Calculated properties

Task: estimate the r2SCAN+rVV10 result for the reaction O-H* + HfCp2Me2 → O-Hf(C5H5)2Me* + CH4 (HfCp2Me2 = bis(cyclopentadienyl)dimethylhafnium) on amorphous WO3 with 4.1 OH/nm² (model of the native oxide on W) (1.46 nm² surface unit cell) (remark: one patch of a glass that a learned potential made).
Answer: length of the new Hf-O bond in the product 2.06 Å

Task: estimate the HSE06 hybrid DFT result for TaZn2 (space group P63/mmc, no. 194) (DFT-r2SCAN optimised crystal structure).
Answer: Sharvin conductance per unit area through the (0001) plane 0.316 ×10¹⁵ S/m², Sharvin conductance per unit area through the (10-10) plane 0.245 ×10¹⁵ S/m², Sharvin conductance per unit area through the (11-20) plane 0.242 ×10¹⁵ S/m² and Sharvin conductance per unit area through the (10-11) plane 0.264 ×10¹⁵ S/m²

Q: What does HSE06 on r2SCAN+rVV10 geometries give for wurtzite-type Al0.67Sc0.33N doped with calcium on 4.17% of the cation sites and oxygen on 4.17% of the anion sites (zero stress, one Al30Sc16Ca2N46O2 special quasirandom structure (SQS)) (remark: this method missed its lab check)?
A: The calculated E_gap (counting any defect levels) is 4.09 eV.

Q: What does LAK ΔSCF on r2SCAN geometries give for a Ga atom (neighbours O at 1.88, 1.90 and 1.90 Å; H at 1.53 Å; nearest metal Ga at 3.20 Å; 1.53 Å from the defect) at an O vacancy holding one H (charge -1; as H on metal; the missing O was bonded to 1 In, 1 Ga and 1 Zn; nearest metals In at 1.9 Å, Ga at 2.1 Å, Zn at 2.1 Å, Ga at 2.8 Å and Ga at 3.2 Å) in amorphous InGaZnO4 (remark: not checked against measurements; a learned potential made the glass; it may ionize in a larger cell; metals trap two of the electrons, and in HSE06 such forms are almost never as stable as charge +1; without the cell's charged background, about 0.2 eV higher per unit of positive charge)?
A: The Ga 2p core-level binding energy shift relative to the Ga average in the defect-free film is -0.01 eV.

Q: What does RPBE//rev-vdW-DF2 give for the splitting of an adsorbed CCCC molecule into 2 C2 adspecies on Ir(211)?
A: The barrier height from the adsorbed reactant to the transition state is 0.75 eV.

Task: estimate the r2SCAN+rVV10 result for HCl/β-Si3N4(0001) with 6.0 OH and 6.0 NH per nm² (intact molecule, surface coverage 0.67 nm^-2) (remark: the surface is metastable, as it has a lower form).
Answer: energy cost of deforming the surface to its adsorbed geometry 0.16 eV, E(adsorbate in adsorbed geometry) − E(relaxed free adsorbate) 0.03 eV, adsorbate-surface interaction energy E_int at the adsorbed geometry -0.55 eV, nonlocal dispersion component of E_ads -0.10 eV, ΔZPE of adsorption 0.06 eV and maximum adsorbate vibrational wavenumber (harmonic approximation) 2327 cm⁻¹

Q: What does ωB97X-D3(BJ) give for gaseous CH2Ph⁻ (singlet, anion of: benzyl radical)?
A: The shortest carbon–hydrogen bond length is 1.094 Å, the longest C–H bond length is 1.099 Å, the C-C bond length (min.) is 1.385 Å and the C-C bond length (max.) is 1.452 Å.

Task: estimate the CCSD(T)//PBE0-D3(BJ) result for the gas-phase reaction AlCl2(OtBu) → AlCl2 + OtBu (remark: not checked against measurements).
Answer: BDE at 298 K 487.6 kJ/mol

Task: estimate the DFT (PBEsol) result for wurtzite GaN co-doped with Zn (16.7% of cation sites) and Si (16.7% of cation sites) ((0001) film, 0% biaxial strain, one Ga32Zn8Si8N48 SQS) (remark: not checked against measurements).
Answer: thickness-mode electromechanical coupling coefficient kt² 1.3 %

Q: What does transition-state theory on r2SCAN+rVV10 give for the reaction HfCl4 → HfCl3* + Cl* (opening one of the surface's Si-O bonds) on (101) surface of α-cristobalite SiO2 with 4.9 Si–H bonds per nm² (cell footprint 1.63 nm², gas pressure set to 10 Pa) (remark: this method missed its lab check on sticking probabilities; with estimated vibrations)?
A: The log10 of the frequency factor for reaction of the adsorbed molecule in s⁻¹ at 250 °C is 11.7 and the log10 of the surface reaction rate constant relative to the adsorbed state, k in s⁻¹, T = 250 °C is -2.1.

Task: estimate the HSE06 hybrid DFT result for a C vacancy with 4 N in place of 4 Si beside it near the interface of SiO2 on the polar faces of 4H-SiC (3.8 Å into the 4H-SiC from its (0001) silicon-face interface with SiO2 (interface 1)) (remark: one site in one model; this method missed its lab check).
Answer: A_iso(C-13) at the site of maximum spin density, q = +1 150.8 MHz

Q: What does r2SCAN meta-GGA give for an As(O) center in monoclinic hafnium oxide (space group P21/c, no. 14) (O site surrounded by 4 Hf atoms averaging 2.20 Å away, m_tot(q = +3) = 0 μB, m_tot(q = +2) = 1 μB, q = +2 not in its ground-state configuration) (remark: it has rearranged away from the named sites; one charge is never the lowest (negative U); such energies were too low in their lab check)?
A: The E_opt (vertical), electron photoionization to the conduction band from charge +2 is 3.49 eV.

Task: estimate the ωB97X-D3(BJ) result for gaseous AlMe(NMe2)⁺ (singlet, cation of: (dimethylamido)(methyl)aluminium).
Answer: zero-point vibrational energy 3.242 eV

Task: estimate the LDA on r2SCAN geometries result for glide on (111) with slip vector 1/6[11-2] in indium arsenide (space group F-43m, no. 216) (glide set, n = 10×10²⁰ cm⁻³) (remark: not checked against measurements).
Answer: unstable stacking fault energy γ_usf with relaxation only normal to the slip plane 1086 mJ/m² and generalized stacking fault energy (GSFE) at the end of the slip path, relaxed only normal to the fault plane 46.6 mJ/m²

Q: What does HISS give for oxygen vacancy (V_O) in the vicinity of the Si4O5N2/Si(001) interface (0.3 Å into the amorphous Si4O5N2 from interface 1, total charge 0, reaction: Si-Si + H2O → Si-OH + H-Si) (remark: one path at one site in one model; an end point may not be fully relaxed; the path dips below its start; not checked against measurements)?
A: The energy change from the isolated neutral site and gaseous H2O to the initial state is 1.24 eV.

Task: estimate the ωB97M-V//ωB97X-D3(BJ) result for gaseous ScCl2(AsH3) (name: (arsine)dichloroscandium) (remark: not checked against measurements; a ground state's spin is unsure).
Answer: EA_ad 0.73 eV

Task: estimate the r2SCAN on r2SCAN+rVV10 geometries result for one Ne atom in organosilicate glass (SiCOH) with two methyl groups to three Si (modelled as Si27C18O45H54) (at one cell's bottleneck, centred 1.65 Å from the nearest atom of the undisturbed glass, closest contact Ne to H 2.28 Å) (remark: not checked against measurements; the glass is a bond-switching model; the top is approximate, as no saddle converged).
Answer: energy barrier for permeation from the gas phase to the highest saddle point on the most favourable path through the glass 0.10 eV and migration barrier from the lowest-energy site to the highest saddle point on the most favorable path through the glass 0.16 eV

Task: estimate the r2SCAN meta-GGA result for a Ga atom (bonded to 5 O; 3.26 Å from the defect) at an O vacancy holding one H (charge -1; as H on metal; the missing O was bonded to 3 Ga; nearest metals Ga at 1.7 Å, Ga at 1.9 Å, Ga at 2.3 Å, Ga at 3.4 Å and Ga at 3.6 Å) in amorphous Ga2O3 (remark: such values missed their lab check; a learned potential made the glass; metals trap two of the electrons, and in HSE06 such forms are almost never as stable as charge +1).
Answer: C_Q (e²qQ/h) of ⁷¹Ga -21.1 MHz and quadrupolar asymmetry 0.30

Task: estimate the ωB97M-V//ωB97X-D3(BJ) result for the gas-phase ion-pair formation e⁻ + ZrF3(NMe2) → ZrF3⁺ + NMe2⁻ + e⁻ (remark: not checked against measurements).
Answer: thermodynamic energy threshold E_thr at 0 K 11.26 eV

Q: What does harmonic transition-state theory on rev-vdW-DF2 give for the decomposition of CH3CH2CH2CH3* into CH3CH2CH2CH2* and H* over Ni/Si-terminated NiSi(010) (lattice constants ordered b < a < c) (remark: this method missed its lab check on barriers)?
A: The log10 of the forward rate constant in s⁻¹ at 200 °C is 0.1, the log10 of the forward rate constant in s⁻¹ at 300 °C is 2.1, the log10 of the forward rate constant in s⁻¹ at 400 °C is 3.5, the log10 of the reverse rate constant in s⁻¹ at 300 °C, per site at unit coverages is -2.2 and the log10 of the reaction probability per incident gas molecule at 300 °C is -10.1.

Task: estimate the LC-ωPBE-D3(BJ)/SMD//B3LYP-D4 with no outer waters result for the aqueous conversion of [In(C4H13N3)(H2O)3]³⁺ (distorted octahedral, singlet, ligand bound by 3 amine N) to [In(C4H13N3)(H2O)4]³⁺ (capped trigonal prismatic, singlet, ligand bound by 3 amine N) (balanced by liquid water; ligand, in any protonation state: diethylenetriamine) (remark: not checked against measurements).
Answer: standard Gibbs energy change at 25 °C 22.3 kJ/mol

Task: estimate the r2SCAN+rVV10 result for a surface Cu atom (bonded to 9 Cu, and to Al of the adsorbate; 0.1 Å below the adsorbate-free surface's top heavy atom) beside intact adsorbed AlF3 on bare Cu(111) (coverage 1.14 per nm²).
Answer: lower end of the Cu–Cu bond-length range 2.46 Å, Cu-Cu bond length (max) 2.54 Å and r(Cu_surf–Al_ads) 2.52 Å

Task: estimate the HSE06 on r2SCAN+rVV10 geometries result for calcium-doped tetragonal Hf0.5Zr0.5O2 (space group P42/nmc) with Ca on 9.38% of its cation sites and compensating vacancies on 4.69% of its O sites (zero stress, one Zr15Hf14Ca3O61 special quasirandom structure (SQS)) (remark: not checked against measurements; the tetragonal cell is distorted, and is tetragonal only on average; nearer to cubic than to tetragonal).
Answer: calculated E_gap (counting any defect levels) 5.36 eV

Task: estimate the DD-PBE0 on HSE06 geometries result for a N(i) center in ordered Hf0.5Zr0.5O2 (space group Pc, no. 7) (polar orthorhombic phase, Hf and Zr in alternate (001) planes, charge -2, spin 1/2, about C1 symmetry, nucleus: Hf with 7 O at 2.06 to 2.35 Å and 1 N at 2.46 Å, 2.46 Å from the atom with the most spin) (remark: this charge is never the stable one; the isotropic part lacks core polarization).
Answer: A_iso(¹⁷⁷Hf) 30.3 MHz and axial part (A∥ − A_iso)/2 of the ¹⁷⁷Hf hyperfine tensor 4.89 MHz

Q: What does r2SCAN meta-GGA give for fluorine substituting for oxygen in amorphous gallium zinc oxide with Ga:Zn = 5:1 (charge -1, as a fluoride ion, with two electrons trapped near it, with F bonded to Ga at 1.94 Å, Ga at 2.26 Å) (remark: a learned potential made the glass; the ion has left its site, so it's more like an interstitial near a neutral vacancy)?
A: The wavenumber of the highest harmonic normal mode of the defect in a frozen host is 427 cm⁻¹ and the q_Bader of that F is -0.81 e.

Task: estimate the HSE06-D3//r2SCAN+rVV10 result for AlMe3 adsorbed on hydroxylated α-Al2O3(0001), with 15.3 bridging OH per nm² (coverage 0.73 per nm², intact) (remark: not checked against measurements; counts from the monomer, though the vapour can be largely dimers).
Answer: ΔE_ads (negative means binding) -1.78 eV

Task: estimate the rev-vdW-DF2 result for the surface step RuCl(CO)(ads) → Ru(CO)(ads) + Cl(ads) on CsCl-structured RuSi(110) with mixed Ru/Si termination.
Answer: ruthenium-chlorine distance in the activated complex (bond being broken) 3.74 Å, absolute value of the transition-state imaginary frequency, frozen slab 36 cm⁻¹, net Bader charge on the adsorbate in the activated complex -1.12 e and ZPE correction to Ea,fwd -0.02 eV

Q: What does r2SCAN meta-GGA give for polar Pca2₁ Hf0.5Zr0.5O2 containing B on 12.5% of cation sites together with compensating O-site vacancies on 3.12% of O sites (mechanically free, single Hf14Zr14B4O62 SQS, monodomain, long axis as 1, polarization as 3, sign of P taken from the fluorite reference) (remark: not checked against measurements)?
A: The d33 is -1.6 pm/V, the d31 is -4.7 pm/V, the d32 is -0.5 pm/V, the d15 is -4.1 pm/V, the d24 is 4.4 pm/V and the thin-film piezoelectric coefficient d33,f along c, substrate-clamped is -2.95 pm/V.

Task: estimate the r2SCAN + dilute-defect thermodynamics result for an Al(i) center in ZrAl (space group Cmcm, no. 63) (remark: not checked against measurements).
Answer: low-T effective defect formation energy, E_f^eff, for the on-stoichiometry crystal 2.73 eV

Q: What does LAK with a full core hole on r2SCAN geometries give for an O atom (of a hydroxyl; neighbours In at 2.21 Å (which has 6 O), In at 2.32 Å (6 O), In at 2.34 Å (5 O); H at 0.993 Å; 0.99 Å from the defect) at interstitial H (charge +1; as a hydroxyl; nearest metals In at 2.5 Å, Ga at 2.7 Å, In at 2.7 Å, In at 2.9 Å and Ga at 2.9 Å) in amorphous InGaZnO_x (In/Ga/Zn molar ratio 2/1/2) (broadened by 1 eV, energy scale aligned to the experimental peak of ZnO) (remark: not checked against measurements; a learned potential made the glass)?
A: The peak absorption cross section at the oxygen K edge (1st peak out of 2) is 1.04 Mb and the O K-edge absorption cross section at the 2nd of 2 peaks is 1.24 Mb.

Task: estimate the PBEsol at r2SCAN's lattice result for C on Si's site next to interstitial Ni in diamond cubic Si (space group Fd-3m) (charge 0, Cs symmetry, local vibrational mode: the highest of 3 found about its light atoms) (remark: further local modes may be missing).
Answer: harmonic frequency calculated in the 64-atom host supercell with one k-point 622 cm⁻¹

Task: estimate the r2SCAN meta-GGA result for a Ga atom (bonded to 4 O; 3.66 Å from the defect) at interstitial H (charge -1; as H on metal; nearest metals Zn at 1.7 Å, Ga at 1.7 Å, Zn at 2.3 Å, Zn at 2.7 Å and Ga at 3.1 Å) in amorphous InGaZnO_x (In/Ga/Zn molar ratio 4/1/1) (remark: such values missed their lab check; a learned potential made the glass; usually not the lowest form at this charge).
Answer: C_Q (e²qQ/h) of ⁷¹Ga -24.8 MHz and quadrupolar asymmetry 0.33